{"compound": "SrPdZn11", "space_group": "C2/m", "method": "r²SCAN", "d_NN(Pd–Zn) [Å]": 2.55, "shortest Zn–Zn distance [Å]": 2.55, "d_NN(Sr–Zn) [Å]": 3.22}
{"compound": "Y4FeTe", "space_group": "Pnma", "method": "r²SCAN", "d_NN(Y–Fe) [Å]": 2.85, "d_NN(Y–Te) [Å]": 3.20}
{"compound": "Am(SO4)(OH)", "space_group": "P21/c", "method": "r²SCAN", "d_NN(H–O) [Å]": 0.97, "d_NN(S–O) [Å]": 1.46, "d_NN(Am–O) [Å]": 2.38}
{"compound": "Sr3Fe2IrO9", "space_group": "P-3m1", "method": "r2SCAN+U", "d_NN(Fe–O) [Å]": 1.91, "d_NN(Ir–O) [Å]": 1.92, "d_NN(Sr–O) [Å]": 2.76}
{"compound": "Ta2NiRh", "space_group": "I4/mmm", "method": "r²SCAN", "d_NN(Ta–Ni) [Å]": 2.75, "d_NN(Ta–Rh) [Å]": 2.75}
{"compound": "CuCrIrO6", "space_group": "P-31c", "method": "r²SCAN", "d_NN(Cr–O) [Å]": 1.89, "d_NN(Ir–O) [Å]": 1.93, "d_NN(Cu–O) [Å]": 2.08}
{"compound": "Sr2PtIrN2", "space_group": "Pmmm", "method": "r²SCAN", "d_NN(Ir–N) [Å]": 1.88, "d_NN(Pt–N) [Å]": 1.91, "d_NN(Sr–N) [Å]": 2.72}
{"compound": "ScCo4Ga8", "space_group": "I4/mmm", "method": "r²SCAN", "d_NN(Co–Ga) [Å]": 2.46, "d_NN(Sc–Ga) [Å]": 2.79}
{"compound": "ZrCrAl6", "space_group": "P4/mmm", "method": "r²SCAN", "shortest Al–Al distance [Å]": 2.76, "d_NN(Cr–Al) [Å]": 2.76, "d_NN(Zr–Al) [Å]": 2.76}
{"compound": "Ba2N2S", "space_group": "C2/c", "method": "r2SCAN+rVV10", "shortest N–N distance [Å]": 1.23, "d_NN(Ba–N) [Å]": 2.66, "d_NN(Ba–S) [Å]": 3.14}
{"compound": "Ra2CaAmO6", "space_group": "P21/c", "method": "r²SCAN", "d_NN(Am–O) [Å]": 2.05, "d_NN(Ca–O) [Å]": 2.30, "d_NN(Ra–O) [Å]": 2.89}
{"compound": "Sc3Cu2Zn", "space_group": "P4/mmm", "method": "r²SCAN", "d_NN(Sc–Cu) [Å]": 2.79, "d_NN(Sc–Zn) [Å]": 2.88}